Within DFT-r2SCAN, the 121Sb Mössbauer spectrum of ZnSbF5 (space group #9) is found to have an isomer shift against InSb (Sb) of -5.97 mm/s, a quadrupole coupling (Sb) of 11.55 mm/s, a field gradient Vzz (Sb) of -26.3 ×10²¹ V/m² and a field gradient's asymmetry (Sb) of 0.13.
Ca3PuTe4 (space group #123) was studied in r2SCAN+rVV10, where its states at the Fermi level per eV per atom of its element (Ca 3d) equals 0.078, its states at the Fermi level per eV per atom of its element (Pu 6d) equals 0.27, its states at the Fermi level per eV per atom of its element (Pu 5f) equals 0.99, its states at the Fermi level per eV per atom of its element (Te 5s) equals 0.00 and its states at the Fermi level per eV per atom of its element (Te 5p) equals 0.014.
RuPtAl2 (space group #123) was studied in DFT-r2SCAN, where its nearest neighbours (Pt–Al) equals 2.61 Å and its nearest neighbours (Ru–Al) equals 2.61 Å.
Hf2TiTe4 (space group #12) was studied in r2SCAN+rVV10, where its sizes of spin moments (with spin-orbit coupling, Ti) equals 1.20 μB.
MnU2O2Se3 (space group #139) was studied in DFT-HSE06, where its theoretical gap of one spin equals 1.41 eV.
Within r2SCAN+rVV10, CsNpSe2 (space group #194) is found to have a field gradient Vzz (Cs) of -13.6 ×10²¹ V/m², a field gradient's asymmetry (Cs) of 0.01, a quadrupole coupling size (Cs) of 1.13 MHz, a highest NQR line (Cs) of 0.241 MHz, a field gradient Vzz (Se) of -0.35 ×10²¹ V/m² and a field gradient's asymmetry (Se) of 0.30.
Within DFT-r2SCAN, Mn2Pd9Sb (space group #123) is found to have a states at Fermi level with spin-orbit coupling of 0.65 per eV per atom.
Within r2SCAN+rVV10, C12H40As2Mn3N8S8 (space group #2) is found to have a field gradient Vzz (As) of -4.20 ×10²¹ V/m², a field gradient's asymmetry (As) of 0.38, a quadrupole coupling size (As) of 31.6 MHz and a highest NQR line (As) of 16.2 MHz.
Within DFT-r2SCAN, TlTa3O6(SeO3)2 (space group P-3m1) is found to have a field gradient Vzz (Tl) of 4.29 ×10²¹ V/m², a field gradient's asymmetry (Tl) of 0.00, a field gradient Vzz (Se) of -33.7 ×10²¹ V/m² and a field gradient's asymmetry (Se) of 0.00.
Within DFT-r2SCAN, Ca3Ni6PtC2 (space group #166) is found to have a colour CIELAB (L*) of 77, a colour CIELAB (a*) of -1, a colour CIELAB (b*) of 7 and a colour CIELAB (C*) of 7.
La2CoPd (space group #38) was studied in DFT-r2SCAN, where its largest spin moment within a sphere equals 1.41 μB.
Within DFT-HSE06, C14H10Br2CoN2S2 (space group P2/c) is found to have a theoretical least direct gap of 3.90 eV.
The 119Sn Mössbauer spectrum of Sr2ZnSn3 (space group #25) was studied in DFT-r2SCAN, where its mean isomer shift against CaSnO3 or SnO2 equals 1.94 mm/s.
BaPd3Ge (space group Imma) was studied in DFT-r2SCAN, where its mean Bader basin volume (Ba) equals 26.2 Å³, its mean Bader basin volume (Pd) equals 21.7 Å³ and its mean Bader basin volume (Ge) equals 17.6 Å³.
BaWF7 (space group P21/c) was studied in r2SCAN+U shifted to the HSE06 gap, where its theoretical onset above band gap equals 1.59 eV, its onset of direct absorption at 10 per μm equals 6.42 eV, its direct absorption at 589 nm equals 0.00 per μm and its efficiency of an ideal solar cell 0.5 μm thick by direct absorption equals 1.9 %.
Within DFT-r2SCAN, Ba2Au3GaAl4 (space group #115) is found to have a mean Bader charge (Ba) of 1.24 e, a mean Bader charge (Au) of -2.24 e, a mean Bader charge (Ga) of -0.84 e and a mean Bader charge (Al) of 1.27 e.
Within DFT-r2SCAN, BaSr2Ag2 (space group P21/m) is found to have an energy of formation of -0.19 eV per atom.
Within DFT-r2SCAN, FeCrGeSe4 (space group #91) is found to have a mean Bader basin volume (Fe) of 15.0 Å³, a mean Bader basin volume (Cr) of 10.7 Å³, a mean Bader basin volume (Ge) of 15.0 Å³ and a mean Bader basin volume (Se) of 27.6 Å³.
TlMnScSe3 (space group #63) was studied in r2SCAN+rVV10, where its sizes of spin moments (with spin-orbit coupling, Mn) equals 4.02 μB.
Within DFT-r2SCAN, La2MgZn (space group #123) is found to have a shear modulus of 22.5 GPa, a Young's modulus of 56.8 GPa, a Poisson ratio of 0.26, a density of 5.31 g/cm³, a hydrostatic bulk modulus of 40.0 GPa and a universal anisotropy index of 2.3.
Ra2V3HP6O22 (space group #2) was studied in r2SCAN+U, where its electrons per atom (filled shells, V 3d) equals 3.0, its band centre from the valence band top (filled shells, V 3d) equals -2.30 eV, its electrons per atom (filled shells, H 1s) equals 0.4, its band centre from the valence band top (filled shells, H 1s) equals -9.48 eV, its electrons per atom (filled shells, P 3p) equals 1.1 and its band centre from the valence band top (filled shells, P 3p) equals -6.83 eV.
Within r2SCAN+rVV10, Cs3LiU2Se6 (space group C2/m) is found to have a states at the Fermi level of 0.19 per eV per atom.
CsKTl2Te2 (space group #164) was studied in r2SCAN+rVV10, where its mean electron mass equals 0.46 electron masses.
ZrPd2Au2 (space group #12) was studied in DFT-r2SCAN, where its states at the Fermi level equals 0.43 per eV per atom.
Within DFT-r2SCAN, Sr2NiP2 (space group #12) is found to have a mean Bader charge (Sr) of 1.38 e, a mean Bader charge (Ni) of -0.25 e and a mean Bader charge (P) of -1.26 e.
Within r2SCAN+U, SrCo2(PO4)2·2H2O (space group #12) is found to have a hole mass (along b) of 3.0 m_e and a hole mass (along a) of 3.3 m_e.
SrCa3Hf4O12 (space group Pm) was studied in DFT-r2SCAN, where its hole mass (along b) equals 1.8 m_e, its hole mass (along c) equals 3.4 m_e and its hole mass (along a) equals 4.1 m_e.
MgPu2Br6 (space group #12) was studied in r2SCAN+rVV10 shifted to the HSE06 gap, where its refractive index at 589 nm (along b) equals 1.17, its refractive index at 589 nm (at 48° from c) equals 1.64 and its refractive index at 589 nm (at 31° from a) equals 2.02.
Within DFT-r2SCAN, C14 Laves phase PrMn2 is found to have a resistivity times mean free path along worst axis of 42.1 ×10⁻¹⁶ Ω m² and a spin polarisation of current of -39 %.
Within DFT-r2SCAN, CaMg2In3 (space group #194) is found to have a quadrupole coupling size (Mg) of 4.70 MHz and a highest NQR line (Mg) of 1.41 MHz.
TiCu2Au3 (space group #123) was studied in DFT-r2SCAN, where its mean Bader charge (Ti) equals 1.47 e, its mean Bader charge (Cu) equals 0.34 e and its mean Bader charge (Au) equals -0.72 e.
Within DFT-r2SCAN, Ti2RuIr (space group #225) is found to have a permittivity at 633 nm (ε1) of 15 and a permittivity at 633 nm (ε2) of 27.